DFT results

Within PET-OMat-S (machine-learned potential), the (11-20) surface of GeSi3 (P3m1) (5.8 Å film, hydrogen-capped) is found to have an excess energy per unit surface area vs. the bulk and free H2 molecules of 0.116 J m-2.
Within MACE-MPA-0 (machine-learned potential), the (110) surface of SnGe (F-43m) (6.5 Å film, hydrogen-capped) is found to have an excess energy per unit surface area vs. the bulk and free H2 molecules of 0.385 J m-2.
Within vdW-DF2, the (100) surface of Ge2Si (I-4m2) (8.0 Å film, hydrogen-capped) (remark: doubtful: it includes the strain energy of another functional's geometry) is found to have an excess energy per unit surface area vs. the bulk and free H2 molecules of 0.205 J m-2.
Within SevenNet-l3i5 (machine-learned potential), the (001) surface of monoclinic GeSi (C2/m) (13.4 Å film with H-terminated surfaces) is found to have an excess energy per unit surface area vs. the bulk and free H2 molecules of 0.482 J m-2.
Within PET-OMat-S (machine-learned potential), the (111) surface of diamond-cubic Ge (Fd-3m) (19.5 Å film, hydrogen-capped) is found to have an excess energy per unit surface area vs. the bulk and free H2 molecules of 0.215 J m-2.
Within PBEsol, the (11-20) surface of SnSiGe2 (P3m1) (8.2 Å film, hydrogen-capped) is found to have an excess energy per unit surface area vs. the bulk and free H2 molecules of 0.288 J m-2.
Within PET-MAD-S 1.6 (machine-learned potential), the (100) surface of monoclinic Ge2Sn (C2/m) (12.6 Å film with H-terminated surfaces) is found to have an excess energy per unit surface area vs. the bulk and free H2 molecules of 0.524 J m-2.
The (111) surface of alpha-Sn (Fd-3m) (7.5 Å film with H-terminated surfaces) was studied in PBE (remark: doubtful: it includes the strain energy of another functional's geometry), where its excess energy per unit surface area vs. the bulk and free H2 molecules equals 0.327 J m-2.
The (110) surface of Si (Ia-3) (9.4 Å film, hydrogen-capped) was studied in LDA (remark: doubtful: it includes the strain energy of another functional's geometry), where its excess energy per unit surface area vs. the bulk and free H2 molecules equals -0.069 J m-2.
Within PBE, the (110) surface of diamond (C) (5.1 Å film with H-terminated surfaces) is found to have an excess energy per unit surface area vs. the bulk and free H2 molecules of -0.805 J m-2.
The (10-10) surface of 4H-CSi (P63mc) (8.1 Å film with H-terminated surfaces) was studied in WC (remark: doubtful: it includes the strain energy of another functional's geometry), where its excess energy per unit surface area vs. the bulk and free H2 molecules equals -0.044 J m-2.
Within PET-OMat-S (machine-learned potential), the (010) surface of monoclinic Ge3Si2Sn (Cm) (4.0 Å film with H-terminated surfaces) is found to have an excess energy per unit surface area vs. the bulk and free H2 molecules of 0.187 J m-2.
Within PBE, the (100) surface of orthorhombic Si3Sn (Pmma) (7.9 Å film with H-terminated surfaces) (remark: doubtful: it includes the strain energy of another functional's geometry) is found to have an excess energy per unit surface area vs. the bulk and free H2 molecules of 0.100 J m-2.
The (100) surface of tetragonal Si2Sn (I-4m2) (6.1 Å film with H-terminated surfaces) was studied in PET-OMAD-S (machine-learned potential), where its excess energy per unit surface area vs. the bulk and free H2 molecules equals 0.219 J m-2.
The (010) surface of SnSi5 (Imm2) (11.9 Å film, hydrogen-capped) was studied in PBE (remark: doubtful: it includes the strain energy of another functional's geometry), where its excess energy per unit surface area vs. the bulk and free H2 molecules equals 0.143 J m-2.
Within AM05, the (010) surface of orthorhombic Ge4SiSn (Imm2) (4.1 Å film with H-terminated surfaces) (remark: doubtful: it includes the strain energy of another functional's geometry) is found to have an excess energy per unit surface area vs. the bulk and free H2 molecules of 0.321 J m-2.